Computed values

[PBEsol ΔSCF on r²SCAN geometries] HfZrO4 (space group Pc), Y_Hf–Mg_Hf complex, polar orthorhombic phase, Hf and Zr in alternate (001) planes, charge -1, atom: Y with 7 O at 2.14 to 3.05 Å, part of the defect (remark: such values missed their lab check, which had only other elements): core-level Y 3d binding-energy shift (relative to Y on Hf's site at charge -1) = 0.27 eV
[HSE06 ΔSCF on r²SCAN geometries] sapphire (Al2O3), Y_Al–F_O complex, charge +1, atom: Y with 8 O at 2.03 to 3.06 Å and 1 F at 2.39 Å, part of the defect (remark: such values missed their lab check, which had only other elements): core-level Y 3d binding-energy shift (relative to Y on Al's site at charge 0) = 0.73 eV
[PBEsol ΔSCF on r²SCAN geometries] α-quartz GeO2 (space group P3121), Y on Ge's site next to Y on Ge's site, charge 0, atom: Y with 6 O at 2.10 to 2.85 Å, part of the defect (remark: such values missed their lab check, which had only other elements): core-level Y 3d binding-energy shift (relative to Y on Ge's site at charge -1) = 1.23 eV
[r²SCAN ΔSCF] m-ZrO2, V_O–Y_Zr complex, charge +1, on the O site with 3 Zr at 2.05 to 2.16 Å, atom: Y with 6 O at 2.16 to 2.31 Å, part of the defect (remark: such values missed their lab check, which had only other elements): core-level Y 3d binding-energy shift (relative to Y on Zr's site at charge -1) = 0.80 eV, initial-state part of the Y 3d shift (relative to Y on Zr's site at charge -1) = 0.85 eV, final-state (screening) part of the Y 3d shift (relative to Y on Zr's site at charge -1) = -0.05 eV